{"compound": "amorphous InGaZnO4", "system": "O atom (bonded to 2 In, 1 Ga and 1 Zn; 3.08 Å from the defect) at an O vacancy (charge 0; the missing O was bonded to 1 In, 1 Ga and 1 Zn; nearest metals In at 1.4 Å, Ga at 1.6 Å, Zn at 2.3 Å, Zn at 2.8 Å and Zn at 3.0 Å)", "method": "r2SCAN", "remark": "such values missed their lab check; a learned potential made the glass", "¹⁷O C_Q [MHz]": 2.95, "asymmetry parameter η of the electric field gradient tensor": 0.58}